Computed values

| Formula | Space group | Case | Method | Remark | Result |
|---|---|---|---|---|---|
| InGaTe2 | I4/mcm | -0.5% uniaxial strain along [100] | PBEsol | - | energy relative to the unstrained cell 0.085 meV/atom; uniaxial stress, positive in tension -0.193 GPa |
| monoclinic In4Sn | C2/m | under biaxial strain of +1.5% in the (001) plane | PBEsol | doubtful | energy relative to the unstrained cell 3.217 meV/atom |